DFT results

When NbRh3 (P63/mmc) is calculated with DFT (r2SCAN), the worst-axis ρ0λ is 9.85 ×10⁻¹⁶ Ω m². When Mn4Ta3W (Pmmm) is calculated with DFT (r2SCAN), the worst-axis ρ0λ is 22.5 ×10⁻¹⁶ Ω m². We ran DFT (r2SCAN) on HfTi2Al5 (I4/mmm) and found that its worst-axis ρ0λ is 20.7 ×10⁻¹⁶ Ω m². We ran DFT (r2SCAN) on Mg2Pd4Ag3 (C2/m) and found that its worst-axis ρ0λ is 16.9 ×10⁻¹⁶ Ω m². We ran DFT (r2SCAN) on B2Ga2NbTa3 (P3m1) and found that its worst-axis ρ0λ is 24.6 ×10⁻¹⁶ Ω m². When Ca2Au9Zn3 (C222) is calculated with DFT (r2SCAN), the worst-axis ρ0λ is 17.8 ×10⁻¹⁶ Ω m². When Pd5Pt4Zn (Pmmm) is calculated with DFT (r2SCAN), the worst-axis ρ0λ is 17.4 ×10⁻¹⁶ Ω m² and the current spin polarisation P is 12 %. We ran r2SCAN+rVV10 on Se6V2W (C2/m) and found that its worst-axis ρ0λ is 631 ×10⁻¹⁶ Ω m². When MnPd6Pt2 (C2/m) is calculated with DFT (r2SCAN), the worst-axis ρ0λ is 12.3 ×10⁻¹⁶ Ω m². When Ba2Pd4SnSb3 (P-4m2) is calculated with DFT (r2SCAN), the worst-axis ρ0λ is 39.6 ×10⁻¹⁶ Ω m². We ran DFT (r2SCAN) on B4Cr2W (Immm) and found that its worst-axis ρ0λ is 21.7 ×10⁻¹⁶ Ω m². We ran r2SCAN+rVV10 on MnSe4V (C2/m) and found that its worst-axis ρ0λ is 74.8 ×10⁻¹⁶ Ω m² and its current spin polarisation P is 31 %.